* a-Ga-Zn-O (cation ratio Ga:Zn = 2:1), O atom (bonded to 2 Ga; 3.47 Å from the defect) at interstitial H (charge -1; as a hydroxyl; nearest metals Zn at 2.3 Å, Ga at 2.5 Å, Ga at 3.1 Å, Zn at 3.4 Å and Ga at 3.4 Å): HSE06 on r2SCAN geometries (remark: such values missed their lab check; a learned potential made the glass; metals trap two of the electrons; the sign means little, as η is near 1) C_Q(¹⁷O) -5.33 MHz
* amorphous mixed oxide of indium, gallium and zinc in the atomic proportions 1:2:1, O atom (bonded to 3 Ga at 1.85 to 2.05 Å), pristine, quenched model 8: LAK on r2SCAN geometries (remark: such values missed their lab check; a learned potential made the glass) C_Q(¹⁷O) 5.49 MHz